Calculations on a neutral Sn interstitial (Sn_i) in LaSnBi2 in P4/mmm (cell size N_atoms = 32) with r2SCAN yield a largest shift of a host atom of 1.321 Å. With r2SCAN, we obtain for a neutral C interstitial in TiNb2Ru4Al in R-3m (32-atom cell) a largest shift of a host atom of 0.383 Å.